First-principles data

Pt2Al3 [P-3m1], neutral Pt vacancy, 45-atom cell
functional: DFT-LDA
electronic DOS in a window of about ±0.4 eV centered on the Fermi energy: 0.212 states/eV per atom

Hf2Pt3Ni3 [P63/mmc]
functional: r2SCAN-L
electronic DOS in a window of about ±0.4 eV centered on the Fermi energy: 0.211 states/eV per atom

HfZr6C2N5 [Imm2], P substituting for N (site 4 of 5), 1 in 10
functional: GGA-PBEsol
electronic DOS in a window of about ±0.4 eV centered on the Fermi energy: 0.283 states/eV per atom

monoclinic Sn2Si6C5Ge3 [Pm], neutral missing silicon atom (site 3 of 6), 32-atom supercell
functional: HSE
electronic DOS in a window of about ±0.4 eV centered on the Fermi energy: 0.131 states/eV per atom

monoclinic Hf2ZrNi2Si3 [C2/m], gallium replacing silicon (next to 1 Hf, 3 Ni, 1 Si and 4 Zr), with 8.33% gallium
functional: HSE
electronic DOS in a window of about ±0.4 eV centered on the Fermi energy: 0.372 states/eV per atom

tetragonal Ta2Ir2Au [P4/mbm], titanium replacing tantalum, with 25% titanium
functional: vdW-DF3-opt2
electronic DOS in a window of about ±0.4 eV centered on the Fermi energy: 0.620 states/eV per atom

triclinic CuPd7Ag10 [P1], dopants on mutually distant sites
functional: GGA-PBEsol
electronic DOS in a window of about ±0.4 eV centered on the Fermi energy: 0.412 states/eV per atom

Ca2AgGa5 [P21/m], neutral C interstitial, 32-atom cell
functional: r²SCAN
electronic DOS in a window of about ±0.4 eV centered on the Fermi energy: 0.288 states/eV per atom

Cu3SbS4 [Pmn21], Mg substituting for Cu (site 1 of 2), 1 in 12
functional: r2SCAN+SOC
electronic DOS in a window of about ±0.4 eV centered on the Fermi energy: 0.296 states/eV per atom

cubic Zr4Bi3 [I-43d], tin replacing bismuth, 1 in every 12 substituted
functional: r²SCAN
electronic DOS in a window of about ±0.4 eV centered on the Fermi energy: 0.724 states/eV per atom

tetragonal CaPt2O4 [P4_2/mmc], copper replacing platinum, 1 in every 8 substituted
functional: HSE03
electronic DOS in a window of about ±0.4 eV centered on the Fermi energy: 0.408 states/eV per atom

monoclinic Y3Zn4Al7 [C2/m], mercury replacing zinc (9-fold site), 1 in every 12 substituted
functional: DFT-LDA
electronic DOS in a window of about ±0.4 eV centered on the Fermi energy: 0.368 states/eV per atom

rhombohedral CoPdGe4 [R-3m], neutral interstitial hydrogen atom, 24-atom supercell
functional: HSE
electronic DOS in a window of about ±0.4 eV centered on the Fermi energy: 0.256 states/eV per atom

trigonal V3Ag2SbS6 [P31m], chlorine replacing sulfur (3-fold site), 1 in every 18 substituted
functional: r²SCAN
electronic DOS in a window of about ±0.4 eV centered on the Fermi energy: 0.520 states/eV per atom

delta′-dititanium nitride, tungsten replacing titanium, 1 in every 20 substituted
functional: GGA-PBEsol
electronic DOS in a window of about ±0.4 eV centered on the Fermi energy: 0.494 states/eV per atom

Y4Ni2SiGe3 [Cm]
functional: GGA-PBEsol
electronic DOS in a window of about ±0.4 eV centered on the Fermi energy: 0.650 states/eV per atom
mixing energy relative to Y2NiSi2 and Y2NiGe2 in the C2/m structure: 6.835 meV atom⁻¹

cubic Laves phase lanthanum dialuminide
functional: BEEF-vdW
electronic DOS in a window of about ±0.4 eV centered on the Fermi energy: 0.636 states/eV per atom

TaNb2WS8 [Imm2]
functional: r2SCAN+D3(BJ)
electronic DOS in a window of about ±0.4 eV centered on the Fermi energy: 0.527 states/eV per atom

monoclinic La4GeAsS2 [P2/m], neutral missing sulfur atom (site 2 of 2), 32-atom supercell
functional: r²SCAN
electronic DOS in a window of about ±0.4 eV centered on the Fermi energy: 0.378 states/eV per atom

cubic IrCuAl2 [Fm-3m], gallium replacing aluminum, 1 in every 16 substituted
functional: SG4
electronic DOS in a window of about ±0.4 eV centered on the Fermi energy: 0.376 states/eV per atom

trigonal Mg3RhPt2 [P-3m1], cadmium replacing magnesium (next to 4 Pt and 4 Rh), 1 in every 24 substituted
functional: GGA-PBEsol
electronic DOS in a window of about ±0.4 eV centered on the Fermi energy: 0.245 states/eV per atom

orthorhombic Ta3B4 [Immm]
functional: HSE03+SOC
electronic DOS in a window of about ±0.4 eV centered on the Fermi energy: 0.241 states/eV per atom

cubic Sc4Si3 [I-43d]
functional: rev-vdW-DF2
electronic DOS in a window of about ±0.4 eV centered on the Fermi energy: 0.524 states/eV per atom

trigonal Ti3Ta4NbC4 [P3m1], hafnium replacing niobium, 1 in every 4 substituted
functional: HSE
electronic DOS in a window of about ±0.4 eV centered on the Fermi energy: 0.466 states/eV per atom

Hf2Ir2Co2InGa [P-4m2]
functional: r²SCAN
electronic DOS in a window of about ±0.4 eV centered on the Fermi energy: 0.300 states/eV per atom
spin polarisation of the electronic states near the Fermi level: 71.33 %
maximum local spin moment: 1.329 μB

Sr2Pt3AgAl4 [P-4m2], neutral Sr vacancy, 30-atom cell
functional: r2SCAN+SOC
electronic DOS in a window of about ±0.4 eV centered on the Fermi energy: 0.465 states/eV per atom

Zr6BiSb [Pm-3], Ag substituting for Bi, 1 in 4
functional: r²SCAN
electronic DOS in a window of about ±0.4 eV centered on the Fermi energy: 1.191 states/eV per atom

rhombohedral Ti2InN [R3m]
functional: DFT-LDA
electronic DOS in a window of about ±0.4 eV centered on the Fermi energy: 0.536 states/eV per atom

Ti6C3N2 [C2/m], Cl substituting for C (site 1 of 2), 1 in 9
functional: r²SCAN
electronic DOS in a window of about ±0.4 eV centered on the Fermi energy: 0.362 states/eV per atom

AlB2-type titanium diboride [P6/mmm]
functional: DFT-LDA
electronic DOS in a window of about ±0.4 eV centered on the Fermi energy: 0.135 states/eV per atom

hexagonal YFeCo3B [P6/mmm], aluminum replacing boron, 1 in every 6 substituted
functional: HSE
electronic DOS in a window of about ±0.4 eV centered on the Fermi energy: 0.289 states/eV per atom
spin polarisation of the electronic states near the Fermi level: -18.97 %
total spin moment per cell: 38.8 μB
maximum local spin moment: 3.096 μB

hexagonal Ta4ZnGaC2 [P-6m2], germanium replacing gallium, 1 in every 4 substituted
functional: r²SCAN
electronic DOS in a window of about ±0.4 eV centered on the Fermi energy: 0.364 states/eV per atom